Calculated properties

Measurements on Zr2Ni (I4/mcm) find a density of 7.234 g/cm³ (single crystal, 293 K) and a = 6.483, c = 5.267 Å (CuAl2 (C16) type, 298 K). According to PBEsol, Zr$_2$Ni [I4/mcm] has a mass per unit volume of 7.559 g cm⁻³, a mean nearest-neighbor separation of 2.673 Å, a unit cell dimension a of 6.423 Å, a cell parameter along the c axis of 5.137 Å and an average nearest-neighbor distance at the 10-coordinate Ni site of 2.694 Å.
At the PBE level, Pt$_4$SiGe$_3$ [Pm] shows a mass per unit volume of 12.91 g cm⁻³, a mean nearest-neighbor separation of 2.486 Å, a unit cell dimension a of 5.800 Å, a lattice parameter b of 3.715 Å, a cell parameter along the c axis of 6.128 Å and a conventional unit-cell parameter β of 90.20 °.
At the PBEsol level, Ag2In2SeTe3 [Pm] (Pm order with 50% unlike pairs) shows a mass per unit volume of 5.957 g cm⁻³, a mean nearest-neighbor separation of 2.684 Å, a unit cell dimension a of 7.653 Å, a lattice parameter b of 9.010 Å, a cell parameter along the c axis of 7.786 Å and a conventional unit-cell parameter β of 109.6 °.
According to PBE, SiGe [P6$_3$/mmc] has a mass per unit volume of 4.540 g cm⁻³, a mean nearest-neighbor separation of 2.644 Å, a unit cell dimension a of 3.833 Å, a cell parameter along the c axis of 5.792 Å and a shortest Si–X distance (X any atom) of 2.644 Å.
According to PBE, W$_3$Ru [P2/m] has a mass per unit volume of 17.35 g cm⁻³, a mean nearest-neighbor separation of 2.704 Å, a unit cell dimension a of 2.753 Å, a lattice parameter b of 4.428 Å, a cell parameter along the c axis of 5.211 Å and a conventional unit-cell parameter β of 100.4 °.
According to rev-vdW-DF2, WSSe [P-3m1] (P-3m1 order with 15% unlike pairs) has a mass per unit volume of 8.478 g cm⁻³, a mean nearest-neighbor separation of 2.482 Å, a unit cell dimension a of 3.233 Å and a cell parameter along the c axis of 25.51 Å.
Experiment gives Si (Ia-3) a density of 2.559 g/cm³ (Si-III (gamma), cubic, metastable, after pressure release) and a = 6.636 Å (Si-III (BC8), metastable, recovered to ambient pressure). At the PBEsol level, Si [Ia-3] shows a mass per unit volume of 2.588 g cm⁻³, a mean nearest-neighbor separation of 2.336 Å, a unit cell dimension a of 6.606 Å and a shortest Si–X distance (X any atom) of 2.336 Å.
According to PBE, Ba7CaSn8O24 [Pm-3m] has a mass per unit volume of 6.699 g cm⁻³, a mean nearest-neighbor separation of 2.252 Å, a unit cell dimension a of 8.334 Å and an average nearest-neighbor distance at the 6-coordinate Sn site of 2.084 Å.